DFT results

According to r2SCAN+rVV10, triclinic C<sub>14</sub>H<sub>18</sub>O<sub>6</sub> (#2) has a shear modulus G of 8.8 GPa, a tensile modulus of 23.0 GPa, a transverse contraction ratio of 0.31, a ρ of 1.50 g cm⁻³, an incompressibility K of 14.3 GPa and an A^U of 6.8.

At the r2SCAN+rVV10 level, MFM-300(V(IV)) (C<sub>16</sub>H<sub>6</sub>O<sub>10</sub>V<sub>2</sub>) shows an energy separation between the spin-up and spin-down valence band maxima of 1.30 eV and a spin splitting between the conduction band edges of 0.76 eV.

According to r2SCAN+rVV10, rhombohedral GaGeSb (#166) has a ΔE<sub>f</sub> of -0.04 eV per atom.

According to r²SCAN, trigonal Al<sub>2</sub>Ga<sub>2</sub>LaY (#164) has an absolute value of the nuclear quadrupole coupling constant of aluminum of 1.47 MHz and a highest-frequency Al NQR line of 0.442 MHz.

According to r²SCAN, HgBeSe2 (I-42d) has a conduction-band density-of-states effective mass of 0.15 m_0, a N<sub>C</sub> (300 K) of 1.5e+18 per cm³, an energy separation between the two lowest conduction bands of 0.85 eV, a hole mass of 0.69 m_0, a m<sub>dh</sub>* of 0.82 m_0 and an effective density of states for holes at T = 300 K of 1.9e+19 per cm³.

According to r²SCAN, rhombohedral Al<sub>3</sub>Pd<sub>4</sub>Ti (#166) has an avg. Bader vol. (Ti) of 9.5 Å^3, an avg. Bader vol. (Pd) of 21.4 Å^3 and an avg. Bader vol. (Al) of 7.3 Å^3.

At the r2SCAN shifted to the HSE06 gap level, 33R-carborundum (#160) shows a direct optical absorption onset E<sub>onset</sub> at 1 μm⁻¹ of 4.62 eV, a theoretical excess of the optical onset over the energy gap of 1.74 eV, a direct optical absorption onset E<sub>onset</sub> at 10 μm⁻¹ of 5.40 eV, a direct absorption coefficient at 589 nm of 0.00 per μm and an ideal PCE at 0.5 μm absorber thickness (direct transitions only) of 0.0 %.

At the r²SCAN level, Rb3Na2IrO6 (C2/m) shows an average Bader charge of Rb of 0.83 e, an average Bader charge of Na of 0.88 e, an average Bader charge of Ir of 2.39 e and an average Bader charge of O of -1.10 e.

At the r²SCAN level, tetragonal potassium aluminium tetrafluoride (KAlF<sub>4</sub>) (#123) shows an absolute value of the nuclear quadrupole coupling constant of aluminum of 8.30 MHz and a highest-frequency Al NQR line of 2.49 MHz.

According to r²SCAN, tetragonal HfIr<sub>2</sub>TiY (#119) has an absorptive part ε<sub>2</sub> of the interband dielectric function averaged from 800 to 2500 nm of 28.

According to r²SCAN, Co8Zn (I4/mmm) has an unscreened Drude plasma energy of 6.29 eV, a smallest principal Drude plasma energy ħω_p of 6.12 eV, a lowest plasmon excitation energy of 12.18 eV, a LSPR quality factor −ε′/ε″ (λ = 633 nm) of 0.58, a solar absorptance α<sub>s</sub> (opaque) of 29 % and a visible light transmittance of a 10 nm film of 23 %.

According to r2SCAN+rVV10, monoclinic ordered VSe<sub>1.5</sub>S<sub>0.5</sub> (#6) has an avg. Bader vol. (V) of 9.4 Å^3, an avg. Bader vol. (Se) of 25.4 Å^3 and an avg. Bader vol. (S) of 22.9 Å^3.

At the r²SCAN level, In2(CN2)3 (R-3c) shows an in-plane (ab) hole effective mass of 3.3 m_0 and a hole effective mass along the c axis of 2.2 m_0.

At the r2SCAN+rVV10 level, orthorhombic benzene (C<sub>6</sub>H<sub>6</sub>) (#61) shows a bulk modulus B of 10 GPa.

According to r2SCAN+rVV10, Ba6Po5Se (C2/m) has a theoretical minimum direct band gap of 2.10 eV and a theoretical band gap with SOC of 1.08 eV.

According to r²SCAN, trigonal Pd<sub>3</sub>Sc<sub>2</sub>Sn (#164) has an abs. cross section per particle volume (small sphere in water, 400–700 nm) of 21 μm²/μm³ and an abs. cross section per particle volume (small sphere in water, 700–1350 nm) of 7.4 μm²/μm³.

At the r²SCAN level, cubic Au<sub>2</sub>ScSn (#225) shows a tin 5p occupation number per atom of 3.1 and an occupied Sn 5p band centre relative to E<sub>F</sub> of -4.00 eV.

At the r²SCAN level, YIrBN (P4/nmm) shows an yttrium 4d occupation number per atom of 1.6, an occupied Y 4d band centre relative to E<sub>F</sub> of -3.91 eV, an iridium 5d occupation number per atom of 7.9, an occupied Ir 5d band centre relative to E<sub>F</sub> of -3.64 eV, a boron 2p occupation number per atom of 2.2 and an occupied B 2p band centre relative to E<sub>F</sub> of -5.26 eV.

According to r2SCAN + SOC, hexagonal CsO<sub>2</sub>Y (#194) has a valence-band spin splitting Δ<sub>v</sub> of 0.00 meV, an α (VB spin splitting) of 0.00 eV Å, a conduction-band spin splitting of 0.00 meV and a spin-splitting parameter α of the conduction band of 0.00 eV Å.

According to r²SCAN, rhombohedral CeO<sub>12</sub>Rb<sub>2</sub>W<sub>3</sub> (#166) has an average Bader charge of Rb of 0.92 e, an average Bader charge of Ce of 2.45 e, an average Bader charge of W of 3.20 e and an average Bader charge of O of -1.16 e.

At the r2SCAN+U level, trigonal O<sub>8</sub>P<sub>2</sub>TlU (#164) shows a m<sub>e</sub>* in the ab plane of 2.8 m_0.

At the r²SCAN level, orthorhombic CuKS<sub>3</sub>Zr (#63) shows a potassium 3p occupation number per atom of 6.0, a potassium 3p band centre (filled states only, valence band top at zero) of -14.02 eV, a copper 3d occupation number per atom of 9.6, a copper 3d band centre (filled states only, valence band top at zero) of -2.43 eV, a zirconium 4d occupation number per atom of 2.7 and a sulfur 3p occupation number per atom of 4.9.

At the r²SCAN level, tetragonal B<sub>2</sub>Hf<sub>2</sub>Ru<sub>5</sub>Zn (#127) shows a total DOS at the Fermi energy calculated with SOC of 0.70 per eV per atom and a binding energy per atom relative to free atoms (SOC included) of 6.24 eV per atom.

At the r2SCAN+U level, triclinic AlO<sub>8</sub>W<sub>3</sub> (#2) shows an elastic modulus c<sub>24</sub> of -6.1 GPa, an elastic modulus c<sub>25</sub> of -13.9 GPa, an elastic modulus c<sub>26</sub> of -28.7 GPa, an elastic modulus c<sub>34</sub> of -0.5 GPa, an elastic modulus c<sub>35</sub> of -10.0 GPa and an elastic modulus c<sub>36</sub> of -26.0 GPa.